Task: estimate the r2SCAN, from the optical spectrum result for Nb2InBaO6 (Fm-3m) (wavelength: 633, thickness: 10).
Answer: plasma frequency of the conduction electrons 3.76 eV

Task: estimate the r2SCAN, from the optical spectrum result for CuAl6Ge2 (P-62m).
Answer: plasma frequency of the conduction electrons 6.63 eV